Computed values

Crystal, Space group, Case, Theory, Remark, Result
NbNiSi, Pnma, "r2SCAN structure, axes b < a < c", r²SCAN + spin-orbit coupling, -, Sharvin conductance per unit area through the (111) plane 0.387 ×10¹⁵ S/m²
Ga2O3 in the amorphous phase, -, "Ga atom (bonded to 5 O; 3.38 Å from the defect) at an O vacancy holding two H (charge +2; as one H on metal and a hydroxyl; the missing O was bonded to 3 Ga; nearest metals Ga at 1.8 Å, Ga at 1.9 Å, Ga at 2.2 Å, Ga at 2.8 Å and Ga at 2.9 Å)", HSE06 on r²SCAN geometries, such values missed their lab check; a learned potential made the glass, ⁷¹Ga NMR quadrupolar coupling parameter C_Q -17.5 MHz